{"formula": "Ca2GaSi", "sg": "#38", "xc": "r2SCAN meta-GGA", "calculated band gap [eV]": 0.00}